Simulation summary

amorphous oxide with a metal composition of In:Ga:Zn = 2:1:2, O atom (bonded to 1 In and 2 Zn at 1.91 to 2.07 Å), quenched, defect-free, sample ID 7 | HSE06 on r²SCAN geometries (remark: such values missed their lab check; a learned potential made the glass) | ¹⁷O QCC (C_Q) 5.16 MHz
am-Ga$_{2}$O$_{3}$, O atom (bonded to 3 Ga; 2.92 Å from the defect) at an O vacancy (charge 0; the missing O was bonded to 4 Ga; nearest metals Ga at 2.0 Å, Ga at 2.1 Å, Ga at 2.3 Å, Ga at 2.3 Å and Ga at 3.1 Å) | r2SCAN (remark: such values missed their lab check; a learned potential made the glass) | ¹⁷O QCC (C_Q) 5.83 MHz | asymmetry parameter η of the electric field gradient tensor 0.30